dangling bond on a Si atom bonded to three N, with H added, near the interface of Si3N4 on the polar orientations of Al0.25Ga0.75N, 1.0 Å into amorphous Si3N4 from interface 2 (N face, (000-1), of Al0.25Ga0.75N) by HISS (remark: one site in one model; a lower structure may be missing; not checked against measurements) -> binding energy (positive if bound) relative to a free H atom (Fermi level at mid-gap of Al0.25Ga0.75N) 2.75 eV, binding energy (positive if bound) relative to a free H atom (Fermi level at the CBM of Al0.25Ga0.75N) 3.45 eV
N on O's site with added H near the interface of amorphous SiO2 on amorphous InGaZnO4, 1.3 Å into the amorphous InGaZnO4 from interface 1 by HISS (remark: one site in one model; includes a wider rearrangement of the stack; an unsure charge correction; the passivant doesn't stay bonded at the defect; not checked against measurements) -> binding energy (positive if bound) relative to a free H atom (charge +5 before and after) 3.45 eV, binding energy (positive if bound) relative to a free H atom (charge +4 before and after) 3.32 eV, binding energy (positive if bound) relative to a free H atom (Fermi level at the VBM of amorphous InGaZnO4) 6.33 eV, binding energy (positive if bound) relative to a free H atom (Fermi level at mid-gap of amorphous InGaZnO4) 4.56 eV
Sn on Ga's site with added H near the interface of amorphous Al2O3 on β-Ga2O3(-201), 7.0 Å deep, β-Ga2O3 side of interface 1 by HSE06 (remark: one site in one model; its depth differs with its charge; not checked against measurements) -> binding energy (positive if bound) relative to a free H atom (Fermi level at the VBM of β-Ga2O3) 4.85 eV, binding energy (positive if bound) relative to a free H atom (Fermi level at mid-gap of β-Ga2O3) 2.75 eV, binding energy (positive if bound) relative to a free H atom (Fermi level at the CBM of β-Ga2O3) 0.65 eV
N vacancy with added H near the Al2O3/GaN(0001) interface, distance from interface 2 0.9 Å, within GaN, (000-1) N-face in contact with Al2O3 by HSE06 (remark: one site in one model; includes a wider rearrangement of the stack; not checked against measurements) -> binding energy (positive if bound) relative to a free H atom (charge +1 before and after) 0.92 eV, binding energy (positive if bound) relative to a free H atom (Fermi level at the CBM of GaN) 1.75 eV
B on Si's site with added H near the interface of pseudomorphic Si0.75Ge0.25 on Si(001), 7.5 Å deep in Si, measured from interface 1 by HSE06 (remark: one site in one model; the passivant doesn't stay bonded at the defect; not checked against measurements) -> binding energy (positive if bound) relative to a free H atom (charge -1 before and after) 0.33 eV
Pt_Si–H near the interface of HfO2/SiO2 on Si0.75Ge0.25(001) biaxially strained to Si, 3.1 Å into the Si0.75Ge0.25 from interface 1, its upper (001) face against SiO2 by HISS (remark: one site in one model; not checked against measurements) -> binding energy (positive if bound) relative to a free H atom (charge 0 before and after) 2.27 eV, binding energy (positive if bound) relative to a free H atom (charge -1 before and after) 2.57 eV, binding energy (positive if bound) relative to a free H atom (charge -2 before and after) 2.36 eV, binding energy (positive if bound) relative to a free H atom (Fermi level at the VBM of Si0.75Ge0.25) 2.33 eV, binding energy (positive if bound) relative to a free H atom (Fermi level at mid-gap of Si0.75Ge0.25) 2.47 eV, binding energy (positive if bound) relative to a free H atom (Fermi level at the CBM of Si0.75Ge0.25) 2.57 eV
oxygen vacancy with added hydrogen near the interface between HfSiO4 and (001) silicon, 0.4 Å from the upper (001) face of Si, interface 1, into amorphous HfSiO4 by r2SCAN (remark: one site in one model; not checked against measurements) -> binding energy (positive if bound) relative to a free H atom (Fermi level at the VBM of Si) 2.96 eV, binding energy (positive if bound) relative to a free H atom (Fermi level at mid-gap of Si) 2.58 eV, binding energy (positive if bound) relative to a free H atom (Fermi level at the CBM of Si) 2.20 eV
C_O with added H near the a-HfO2/a-In3GaZn2O8 interface, depth in a-In3GaZn2O8 = 0.5 Å, relative to interface 1 by HSE06 (remark: one site in one model; the defect moves or rebonds away from this site; the passivant doesn't stay bonded at the defect; not checked against measurements) -> binding energy (positive if bound) relative to a free H atom (Fermi level at the VBM of amorphous In3GaZn2O8) 4.56 eV, binding energy (positive if bound) relative to a free H atom (Fermi level at mid-gap of amorphous In3GaZn2O8) 3.43 eV, binding energy (positive if bound) relative to a free H atom (Fermi level at the CBM of amorphous In3GaZn2O8) 2.30 eV
V_N–H complex near the pseudomorphic Al0.25Ga0.75N/GaN(0001) interface, 1.6 Å into the Al0.25Ga0.75N from interface 2, the N face, (000-1), of GaN against Al0.25Ga0.75N by HSE06 (remark: one site in one model; not checked against measurements) -> binding energy (positive if bound) relative to a free H atom (charge +1 before and after) 1.35 eV, binding energy (positive if bound) relative to a free H atom (charge 0 before and after) 2.44 eV, binding energy (positive if bound) relative to a free H atom (Fermi level at the CBM of GaN) 2.44 eV